Computed values

the gas-phase dissociation SiFBr2I⁺ → SiBr2I⁺ + F by ωB97M-V//ωB97X-D3(BJ) (remark: not checked against measurements) => dissociation energy at 0 K 3.89 eV
the gas-phase dissociation WMe5⁺ → WMe4⁺ + CH3 by ωB97M-V//ωB97X-D3(BJ) (remark: not checked against measurements) => dissociation energy at 0 K 1.71 eV